Simulation summary

We ran DFT (r2SCAN) on monoclinic Mg3MoN4 in #12 (absolute temperature 600 K) and found that its lattice thermal conductivity along the a axis is 9.1 W m-1 K-1, its lattice thermal conductivity κl in the b direction is 7.0 W m-1 K-1 and its κ_lat (c axis) is 8.1 W m-1 K-1.